DFT results

With GGA-PBE, we obtain for gamma-nickel a bulk modulus K of 199 GPa. As measured, Ni (Fm-3m) has a bulk modulus of 183 GPa (polycrystal, 293 K).
Calculations on tetragonal Mg3Na2P2S [P4/mmm] with SevenNet-0 (machine-learned potential) yield a cell volume per atom of 19.3 Å³/atom.
With r²SCAN, we obtain for FeSi-type ruthenium monosilicide [P213] (at a pressure of 4.5 GPa) a cell volume per atom of 12.8 Å³/atom.
With r²SCAN, we obtain for Si2C3 [R3m] a calculated electronic band gap of 0.00 eV.
With GGA-PBEsol, we obtain for a freestanding sheet of CoCrCl6 (uniaxially strained by +4% along a shortest lattice vector) a ⟨dNN⟩ of 2.246 Å, a thickness between the outermost atoms of 2.577 Å, a shortest bond length from Cl to its first coordination sphere of 2.230 Å, a distance from Cl to its farthest first-shell neighbor of 2.337 Å and an in-plane transverse strain of -0.976 %.
Calculations on orthorhombic Co3Ni3Cd2N2 [Pmmm] with AM05 yield a magnetic moment per atom of 0.30 μB/atom.
With GGA-PBE, we obtain for Ce2RuAlO6 [I4/m] a highest spin magnetic moment among all atomic sites of 0.586 μ_B.
Calculations on monoclinic Zn4Te2SSe [C2] (C2 site ordering) with PET-OMat-S (machine-learned potential) yield a shear sound speed (polycrystalline) of 2.198 km/s and a Debye characteristic temperature from elastic data of 247.8 K.